DFT results

formula  functional  remark  low-frequency dielectric constant
non-crystalline Ta$_{0.7}$Hf$_{0.22}$Nb$_{0.08}$O$_{2.39}$  r2SCAN  a learned potential made the glass  18.307
amorphous Si73H27 at 1.914 g/cm³  r2SCAN  a learned potential made the glass  9.887
amorphous Ga87Mg13 oxide  r2SCAN  a learned potential made the glass  12.268
amorphous Si71B20Al9 oxynitride with 20% N  r2SCAN  a learned potential made the glass  4.681
non-crystalline Se$_{0.56}$Sb$_{0.3}$Ge$_{0.07}$S$_{0.07}$  r2SCAN  a learned potential made the glass  23.801
non-crystalline Se$_{0.53}$Ge$_{0.22}$As$_{0.14}$Te$_{0.11}$  r2SCAN  a learned potential made the glass  10.179
non-crystalline indium zinc oxide (Zn/(In+Zn) = 0.32)  r2SCAN  a learned potential made the glass  14.583
amorphous Si49Ga21Te30  r2SCAN  a learned potential made the glass  18.102
non-crystalline AlYO$_x$ (Al:Y = 60:40)  r2SCAN  a learned potential made the glass  13.259
amorphous Y2O3–ZrO2–Ta2O5 (32.4 mol% Y2O3, 52.9 mol% ZrO2, 14.7 mol% Ta2O5)  r2SCAN  a learned potential made the glass  22.459
non-crystalline Sn$_{0.7}$Mg$_{0.3}$O$_{1.7}$  r2SCAN  a learned potential made the glass  13.535
non-crystalline Sb$_{0.4}$Se$_{0.36}$Ge$_{0.24}$  r2SCAN  a learned potential made the glass  27.104